B11 TiAg in P4/nmm, Sn substituting for Ti, 1 in 16
functional: r2SCAN
substitution energy: -0.07 eV

SnGe2 in Cm, In substituting for Sn (next to 1 Ge and 3 Sn), 1 in 12
functional: PBEsol
remark: doubtful: the average over energy may be far from the value at the Fermi level itself, and can even change the other way
density of states within about 0.4 eV of the Fermi level: 0.130 states/eV per atom

HfTa4Nb2C7 in C2/m, neutral N interstitial, 28-atom cell
functional: r2SCAN
largest shift of a host atom: 0.192 Å

tetragonal Ir2Sc3Zn in P4/mmm
functional: HSE12
remark: doubtful
density of states within about 0.2 eV of the Fermi level: 0.200 states/eV per atom